First-principles data

According to WC, MoCoGa [F-43m] (remark: doubtful: it includes the strain energy of another functional's geometry) has an E_form of -0.16 eV atom⁻¹. At the r²SCAN-L level, the Mg-Hf-Ti-Pd compound Mg3Hf2TiPd6 [Cmmm] shows an E_form of -0.63 eV atom⁻¹. According to N12, KIBr2 [R-3m] (remark: doubtful: it includes the strain energy of another functional's geometry) has an E_form of -0.93 eV atom⁻¹. According to N12, ordered Sn0.5Ge0.25Si0.25 [Pm] (remark: doubtful: it includes the strain energy of another functional's geometry) has an E_form of 0.14 eV atom⁻¹. At the MACE-MPA-0 (machine-learned potential) level, the Pt-Pd-Cu compound Pt5PdCu6 [P2/m] shows an E_form of -0.14 eV atom⁻¹. At the r²SCAN+rVV10 level, TiCo2Al2 [I4mm] (remark: doubtful: it includes the strain energy of another functional's geometry) shows an E_form of -0.44 eV atom⁻¹. At the r2SCAN level, MgZnSi2Sb2As2 [C2] shows an E_form of -0.17 eV atom⁻¹. At the r²SCAN+D3(BJ) level, a sheet of Hf3SnSe6Te2 [Cm] (1 layer) shows an E_form of -1.04 eV atom⁻¹. According to r2SCAN, ordered Ba2IrAl0.75Ga0.25 [R3m] has an E_form of -0.44 eV atom⁻¹. According to LDA, SnPt3S8 [P2/m] (remark: doubtful: it includes the strain energy of another functional's geometry) has an E_form of -0.54 eV atom⁻¹. According to PET-MAD-S 1.6 (machine-learned potential), Ta2Nb2CN [P3m1] has an E_form of -0.81 eV atom⁻¹. According to LDA, Hf3ZrNi4Ga2Sb2 [C2] (remark: doubtful: it includes the strain energy of another functional's geometry) has an E_form of -0.70 eV atom⁻¹.